Computed values

LaAuSb (#186); N12 (remark: doubtful: it relaxed to a cell whose proportions differ from the given one's by over 8%); E_form: -0.90 eV/atom